First-principles data

We ran r2SCAN on Li7Nb8O24 (space group P1) and found that its G-modulus is 65 GPa and its Young's modulus of elasticity is 162 GPa.